Calculations on SrAg2SiS4 in I222 (on the lattice of BaAg2SiS4) with AM05 yield a calculated smallest valence-to-conduction band gap at the same k-point of 1.305 eV. Calculations on ordered Hf2.5Zr0.5C in C2/m, No. 12 with DFT (PBEsol) yield a bulk modulus B of 138 GPa. Calculations on ThSiSe in I4/mmm (+1.5% shear strain between [110] and [001]) with PET-MAD-S 1.6 (machine-learned potential) yield a strain energy per atom of 1.064 meV atom⁻¹ and a σ_shear of 0.955 GPa. With r2SCAN meta-GGA, we obtain for Al2GeMgN4 in I-42m, No. 121 a conduction-band effective mass of 0.34 m0. Calculations on SiZn2 in P-3m1, No. 164 with DFT (PBEsol) yield a bulk modulus B of 93 GPa. Calculations on ordered YZn2Al0.5Ga1.5 in C222, No. 21 with optB88-vdW (remark: doubtful: it includes the strain energy of another functional's geometry) yield a formation energy of -0.4 eV atom⁻¹. Calculations on MoTaW in Amm2, No. 38 with SG4 yield a DOS within ~0.2 eV of EF of 0.465 states/eV per atom. With GW (G₀W₀@r2SCAN), we obtain for PbCdSe2 in R-3m a calculated VBM–CBM gap of 1.0 eV. Calculations on ordered MgS0.25Se0.25Te0.5 in P3m1, No. 156 with DFT (PBEsol) yield a lowest zone-center optical phonon frequency (negative if imaginary) of 28.21 cm^-1, a one-third of the trace of the high-frequency dielectric tensor of 5.173 and a n∞ (orientational average) of 2.274. Calculations on PSb5Sn3Zn3 in Cm, No. 8 with r2SCAN meta-GGA yield a V/N of 30 Å3/atom. With PBEsol+SOC, we obtain for Fe2CoMn2Ni in P4mm a calculated VBM–CBM gap of 0.0 eV. Calculations on graphite (C) in P63/mmc (+2% uniaxial strain along [1-100], other dimensions held) with vdW-DF3-opt1 yield a calculated VBM–CBM gap of 0.0 eV. In experiments on unstrained C (graphite, P63/mmc), the band gap is 0.0 eV (0 K). With r2SCAN meta-GGA, we obtain for Ba2OS3Ti in Immm, No. 71 a formation energy of -2.4 eV atom⁻¹. Calculations on BiIn4Sb3Sn4 in P-43m, No. 215 with PET-OMAD-S (machine-learned potential) yield a highest phonon frequency at q = 0 for the cell used in the calculation of 110.9 cm^-1. Calculations on AgNiTi2 in P4/mmm, No. 123 (on the lattice of Sc2NiAg) with r2SCAN meta-GGA yield a total magnetic moment per atom of 0.7 Bohr magnetons per atom. Calculations on BrF2Li in P6_3/mmc, No. 194 with r2SCAN meta-GGA yield a theoretical density of 3.402 g cm⁻³, an average nearest-neighbor distance of 2.051 Å, a lattice parameter a of 3.486 Å, a lattice parameter c of 11.58 Å and an average nearest-neighbor distance at the 6-coordinate Li site of 2.202 Å. Calculations on BeHgMg2Te6Zn2 in C2, No. 5 (+6.75% shear strain between [100] and [010]) with DFT (PBEsol) (remark: without LO-TO splitting) yield a highest-frequency Γ mode without LO–TO splitting of 447 cm^-1. Calculations on BeCdO2 in I-42d with MACE-MPA-0 (machine-learned potential) yield a V/N of 11 Å3/atom. Calculations on Bi3In4Sb in P-43m, No. 215 with r2SCAN meta-GGA (remark: without LO-TO splitting) yield a highest-frequency Γ mode without LO–TO splitting of 158 cm^-1. Calculations on InMgZn6 in P-6m2, No. 187 (on the lattice of MgCu6In) with r2SCAN meta-GGA yield a basal-plane resistivity due to electron-phonon scattering at room temperature of 8.568 μΩ·cm, a phonon-induced electrical resistivity in the c direction at room temperature of 7.114 μΩ·cm, an electron-phonon coupling parameter of 0.405 and a mean free path le of conduction electrons at room temperature of 11.99 nm. With HSEsol, we obtain for Li3Zn in Pm-3m, No. 221 (on the lattice of ZnAg3) a DOS within ~0.2 eV of EF of 0.352 states/eV per atom and a mean carrier speed at the Fermi energy of 8.916 10⁵ m/s. Calculations on Cu6ZnAl in P-6m2 with DFT (PBEsol) yield a DOS within ~0.2 eV of EF of 0.318 states/eV per atom, a Voigt–Reuss–Hill shear modulus of 57.80 GPa, a Young's modulus (Voigt–Reuss–Hill average) of 154.1 GPa, an elastic stiffness c11 of 233.3 GPa, an elastic stiffness c12 of 135.4 GPa and an elastic stiffness c13 of 91.25 GPa. With r2SCAN meta-GGA, we obtain for AsCu2PPt2S4 in Cm, No. 8 (at 4 GPa) a lowest zone-center optical phonon frequency (negative if imaginary) of 84.95 cm^-1. Calculations on GaSiTi in Cmcm, No. 63 with r2SCAN meta-GGA yield an electron-phonon coupling parameter of 0.389 and a mean free path le of conduction electrons at room temperature of 7.598 nm. With SevenNet-0 (machine-learned potential), we obtain for BaSr3Zn2 in P4mm (-1% uniaxial strain along [001]) a V/N of 40 Å3/atom. With SOGGA, we obtain for LiAuSi2 in P-6m2 a calculated VBM–CBM gap of 0.0 eV. Calculations on CsGaH4 in F-43m, No. 216 with DFT-LDA (remark: without LO-TO splitting) yield a highest-frequency Γ mode without LO–TO splitting of 1786 cm^-1. Calculations on ordered Cd0.8Zn0.2S in R3m, No. 160 with DFT (PBEsol) (remark: doubtful) yield a static dielectric constant κ of 10. Calculations on AgPSn in R3m, No. 160 with r2SCAN meta-GGA (remark: without LO-TO splitting) yield a highest-frequency Γ mode without LO–TO splitting of 383 cm^-1. With r2SCAN meta-GGA, we obtain for WPd2 in Immm (+3% biaxial strain in the (001) plane, other dimensions held) an average nearest-neighbor distance of 2.728 Å, a minimum first-shell distance around Pd of 2.721 Å and a maximum distance from Pd to its first-shell neighbors of 2.835 Å. Calculations on BrF2Rb in R-3m, No. 166 (-0.75% biaxial strain in the (0001) plane) with vdW-DF-cx yield a lowest zone-center optical phonon frequency (negative if imaginary) of 82.86 cm^-1. Calculations on Al2RhRu2Ti in Cmmm, No. 65 with r2SCAN meta-GGA yield a DOS within ~0.2 eV of EF of 0.350 states/eV per atom.